Simulation summary

We ran HSE06 on r2SCAN geometries on an O atom (bonded to 1 In and 2 Ga; 3.83 Å from the defect) at an O vacancy holding one H (charge -1; as H on metal; the missing O was bonded to 2 In and 1 Ga; nearest metals In at 1.8 Å, Ga at 2.1 Å, In at 2.4 Å, In at 3.5 Å and Ga at 3.5 Å) in a-InGaZnO4 obtained at a quenching rate of 270 K ps⁻¹ (remark: such values missed their lab check; a learned potential made the glass; it may ionize in a larger cell; metals trap two of the electrons, and in HSE06 such forms are almost never as stable as charge +1) and found that its ¹⁷O QCC (C_Q) is 4.54 MHz.